Task: estimate the PBEsol result for AlGa5N4Sb2 in Pmm2.
Answer: formation energy per atom -0.2 eV atom⁻¹

Task: estimate the HSE06 result for ordered Mo0.25W0.75Se3 in R-3.
Answer: formation energy per atom -0.2 eV atom⁻¹

Task: estimate the r²SCAN+D3(BJ) result for AgAuGe2S4Se2 in Cm.
Answer: formation energy per atom -0.2 eV atom⁻¹

Q: What does MS2 give for TiNbGe in P4/nmm?
A: The formation energy per atom is -0.6 eV atom⁻¹.

Task: estimate the HSE06 result for Mo2Nb4Ru3 in P-3m1 (remark: doubtful: it includes the strain energy of another functional's geometry).
Answer: formation energy per atom -0.2 eV atom⁻¹

Q: What does LDA give for InLa3Mg2 in P4/mmm (remark: doubtful: it includes the strain energy of another functional's geometry)?
A: The formation energy per atom is -0.2 eV atom⁻¹.

Q: What does r2SCAN give for AlPt2V in Fm-3m?
A: The formation energy per atom is -0.7 eV atom⁻¹.

Task: estimate the PBEsol result for AgAsO3 in C2/m.
Answer: formation energy per atom -0.9 eV atom⁻¹

Task: estimate the OFR2 result for PbPo in F-43m.
Answer: formation energy per atom -0.1 eV atom⁻¹

Q: What does SCAN give for ordered Zr0.5Ti0.5S2 in Imma (remark: doubtful: it includes the strain energy of another functional's geometry)?
A: The formation energy per atom is -1.6 eV atom⁻¹.

Q: What does LDA give for NiSi4Ti in P4/mmm (remark: doubtful: it includes the strain energy of another functional's geometry)?
A: The formation energy per atom is -0.5 eV atom⁻¹.

Q: What does HSE06 give for Y3SbS2 in Immm?
A: The formation energy per atom is -1.9 eV atom⁻¹.

Task: estimate the r2SCAN result for AuCu2In6Pd3 in R-3.
Answer: formation energy per atom -0.3 eV atom⁻¹

Task: estimate the MACE-MPA-0 (machine-learned potential) result for SrLu2Se4 in Fd-3m.
Answer: formation energy per atom -1.9 eV atom⁻¹

Q: What does AM05 give for Al2MgNiZn2Zr3 in Amm2?
A: The formation energy per atom is -0.4 eV atom⁻¹.

Q: What does PET-OMat-S (machine-learned potential) give for PtNiCu2 in P4/mmm?
A: The formation energy per atom is -0.1 eV atom⁻¹.

Task: estimate the MACE-MPA-0 (machine-learned potential) result for CaNbO3 in I4/mcm.
Answer: formation energy per atom -2.9 eV atom⁻¹

Task: estimate the PET-OMAD-S (machine-learned potential) result for Cd5PbSTe5 in R3.
Answer: formation energy per atom -0.3 eV atom⁻¹

Task: estimate the PET-OMAD-S (machine-learned potential) result for MoP4Re2Ta in P3m1.
Answer: formation energy per atom -0.6 eV atom⁻¹

Task: estimate the PET-MAD-S 1.6 (machine-learned potential) result for ordered Zn0.5Hg0.5Se in Cm.
Answer: formation energy per atom -0.6 eV atom⁻¹

Task: estimate the PET-OMat-S (machine-learned potential) result for CaGe6Pt2Sr in Amm2.
Answer: formation energy per atom -0.6 eV atom⁻¹

Task: estimate the PET-OMat-S (machine-learned potential) result for ordered Mg0.4Zn0.6 in R-3m.
Answer: formation energy per atom 0.0 eV atom⁻¹

Task: estimate the r2SCAN result for CaHfCu2 in P4/mmm.
Answer: formation energy per atom -0.1 eV atom⁻¹

Q: What does LDA give for BaPd2Ga in R-3m?
A: The formation energy per atom is -0.7 eV atom⁻¹.

Task: estimate the PBEsol result for NiSn2 in Pnnm.
Answer: formation energy per atom -0.2 eV atom⁻¹

Task: estimate the r2SCAN result for Hf2VMoGa2 in P-4m2.
Answer: formation energy per atom -0.4 eV atom⁻¹

Q: What does PET-OMAD-S (machine-learned potential) give for ordered Cd0.6Mg0.4Te in I-4m2?
A: The formation energy per atom is -0.6 eV atom⁻¹.

Q: What does PBEsol give for NOSrY in P4/mmm?
A: The formation energy per atom is -2.2 eV atom⁻¹.

Q: What does vdW-DF-C09 give for Cd6SSe4Te in P3m1?
A: The formation energy per atom is -0.5 eV atom⁻¹.

Q: What does LAK give for CoIrSc2 in Fm-3m?
A: The formation energy per atom is -0.8 eV atom⁻¹.

Q: What does r²SCAN+rVV10 give for Cl2H4LuS4Y in Pm?
A: The formation energy per atom is -1.4 eV atom⁻¹.

Q: What does HSE06 give for W2VMoC4 in R3m?
A: The formation energy per atom is 0.1 eV atom⁻¹.